DFT results

Ag2ZnBr4 (Fd-3m, No. 227), ion: Ag, by: vacancy, directions: 3 by PBEsol (on a learned potential's structures, which DFT didn't relax again where its forces were small, with any size correction from that potential's own relaxations) => migration barrier for Ag by vacancies in all three directions 0.05 eV
Ag2BeCl4 (Fd-3m, No. 227), ion: Ag, by: vacancy, directions: 3 by r2SCAN+rVV10 (on a learned potential's structures, which DFT didn't relax again where its forces were small, with any size correction from that potential's own relaxations) => migration barrier for Ag by vacancies in all three directions 0.15 eV